formula	symmetry	theory	result	lab value
tetragonal VHgTl<sub>2</sub>Cl<sub>6</sub>	I4/m	r2SCAN+U+rVV10	m<sub>n</sub>* parallel to the (001) plane 0.70 m0; electron effective mass along the c axis 0.76 m0	-
O1-nickel dioxide	P-3m1	r2SCAN+U+rVV10	m<sub>n</sub>* parallel to the (001) plane 0.78 m0; electron effective mass along the c axis 1.2 m0	-
monoclinic In<sub>3</sub>AuNa<sub>3</sub>O<sub>8</sub>	C2/m	DFT (r2SCAN)	m<sub>e</sub>* (15° from [100]) 0.70 m0; electron effective mass along b 1.6 m0; electron effective mass in a direction tilted 15 degrees from the perpendicular to the ab plane 2.2 m0	-
monoclinic ZrFe<sub>2</sub>I<sub>8</sub>	C2/m	r2SCAN+U+rVV10	electron effective mass along b 9.0 m0; m<sub>e</sub>* (3° from [100]) 22 m0	-
monoclinic AmBiO<sub>3</sub>	C2/m	DFT (r2SCAN)	electron effective mass along b 3.2 m0; effective mass m<sub>n</sub>* for electrons 3° away from the c axis 4.4 m0; electron effective mass at 3° from the normal to the bc plane 25 m0	-
orthorhombic CaP<sub>3</sub>O<sub>9</sub>	C222<sub>1</sub>	DFT (r2SCAN)	electron effective mass along b 2.4 m0; effective mass of electrons along the crystallographic a axis 3.4 m0	-
monoclinic Ba<sub>4</sub>NaF<sub>10</sub>	C2/m	DFT (r2SCAN)	effective mass of electrons along the crystallographic a axis 2.8 m0; electron effective mass along b 4.6 m0	-
monoclinic silica (SiO<sub>2</sub>)	Cc	DFT (r2SCAN)	m<sub>e</sub>* (14° from [100]) 0.56 m0; electron effective mass along b 0.56 m0; electron effective mass in a direction tilted 14 degrees from the perpendicular to the ab plane 0.56 m0	SiO2 (amorphous): electron mass = 0.5 m_e (film, tunnelling effective mass, thermally grown thin oxide, Fowler-Nordheim tunnelling)
rhombohedral FeMgO<sub>3</sub>	R-3	r2SCAN+U	m<sub>n</sub>* parallel to the (001) plane 5.5 m0	-
orthorhombic AcSr<sub>2</sub>NaF<sub>8</sub>	Pmmm	DFT (r2SCAN)	effective mass of electrons along the crystallographic a axis 0.50 m0; electron effective mass along b 0.54 m0; electron effective mass along the c axis 0.56 m0	-
orthorhombic NbTl<sub>3</sub>O<sub>4</sub>	Imm2	DFT (r2SCAN)	effective mass of electrons along the crystallographic a axis 0.54 m0; electron effective mass along b 0.56 m0; electron effective mass along the c axis 3.4 m0	-
monoclinic CrMgAs<sub>2</sub>O<sub>7</sub>	P2<sub>1</sub>/c	r2SCAN+U	effective mass m<sub>n</sub>* for electrons 4° away from the c axis 0.43 m0; electron effective mass at 4° from the normal to the bc plane 0.48 m0; electron effective mass along b 0.49 m0	-